First-principles data

ZnCd3Se3Te [P3m1, No. 156] by mBJ -> theoretical largest energy gap near the Fermi level 1.839 eV, theoretical gap between the highest occupied and lowest unoccupied levels 1.839 eV